formula  symmetry  case  method  result
tetragonal Np (neptunium)  P4/nmm  (001)-plane biaxial strain: +1.2%  SOGGA11  lowest optical phonon frequency at Γ (imaginary shown as negative) 75.54 cm^-1
Ca3CuN2O  P4/mmm  -  PBEsol  compression modulus 99 GPa